Fe4Pt2Pd2Ni (C2/m), (100) surface, 21.5 Å film | HSE06 hybrid DFT | net magnetic moment: 1.72 μB per atom
FeCo3Ni8 (P-31m) | DFT (PBEsol) | net magnetic moment: 1.05 μB per atom
Hf2CrSi2 (P4/mbm, #127), (100) face, 6.4 Å film | r2SCAN meta-GGA | net magnetic moment: 0.64 μB per atom
TiCoNiCu, (110)-oriented film, about 8 Å thick | DFT (PBEsol) | net magnetic moment: 0.09 μB per atom